Computed values

| crystal | symmetry | theory | result |
|---|---|---|---|
| CsRb$_6$KO | P1, triclinic | DFT-r2SCAN | average QTAIM atomic volume of Cs 85.1 Å3; average QTAIM atomic volume of Rb 64.8 Å3; average QTAIM atomic volume of K 158.4 Å3; average QTAIM atomic volume of O 23.2 Å3 |
| SrAc$_2$PtO$_6$ | P2$_1$/c, monoclinic | DFT-r2SCAN | average QTAIM atomic volume of Sr 15.0 Å3; average QTAIM atomic volume of Pt 12.5 Å3; average QTAIM atomic volume of Ac 21.8 Å3; average QTAIM atomic volume of O 13.7 Å3 |
| V$_3$Rh$_5$ | Cmmm, orthorhombic | DFT-r2SCAN | average QTAIM atomic volume of V 9.5 Å3; average QTAIM atomic volume of Rh 15.9 Å3 |
| ZnSnF6 | Fm-3m | DFT-r2SCAN | average QTAIM atomic volume of Zn 8.3 Å3; average QTAIM atomic volume of Sn 9.2 Å3; average QTAIM atomic volume of F 15.9 Å3 |
| ordered V$_3$Ga$_{0.5}$Al$_{0.5}$ | Pm-3, cubic | DFT-r2SCAN | average QTAIM atomic volume of V 13.2 Å3; average QTAIM atomic volume of Ga 18.1 Å3; average QTAIM atomic volume of Al 15.3 Å3 |
| Ra$_2$HfS$_4$ | I4/mmm, tetragonal | r²SCAN+rVV10 | average QTAIM atomic volume of Ra 31.3 Å3; average QTAIM atomic volume of Hf 11.8 Å3; average QTAIM atomic volume of S 31.1 Å3 |
| Cd3AsIBr2 | Pm | r²SCAN+rVV10 | average QTAIM atomic volume of Cd 23.1 Å3; average QTAIM atomic volume of As 31.4 Å3; average QTAIM atomic volume of I 49.4 Å3; average QTAIM atomic volume of Br 38.2 Å3 |
| Pb$_3$HgBr$_6$ | P2$_1$/m, monoclinic | r²SCAN+rVV10 | average QTAIM atomic volume of Pb 24.7 Å3; average QTAIM atomic volume of Hg 35.5 Å3; average QTAIM atomic volume of Br 35.7 Å3 |
| PbCPH$_6$Br$_3$ | Pm, monoclinic | r²SCAN+rVV10 | average QTAIM atomic volume of Pb 25.1 Å3; average QTAIM atomic volume of C 13.9 Å3; average QTAIM atomic volume of P 8.6 Å3; average QTAIM atomic volume of H 7.7 Å3; average QTAIM atomic volume of Br 39.7 Å3 |
| V3Ru7 | Immm | DFT-r2SCAN | average QTAIM atomic volume of V 9.0 Å3; average QTAIM atomic volume of Ru 15.3 Å3 |
| Y$_2$Rh$_2$Al | Immm, orthorhombic | DFT-r2SCAN | average QTAIM atomic volume of Y 15.8 Å3; average QTAIM atomic volume of Rh 28.4 Å3; average QTAIM atomic volume of Al 12.0 Å3 |
| Mg$_3$MnTe$_4$ | Pmn2$_1$, orthorhombic | r²SCAN+rVV10 | average QTAIM atomic volume of Mg 7.6 Å3; average QTAIM atomic volume of Mn 17.3 Å3; average QTAIM atomic volume of Te 55.7 Å3 |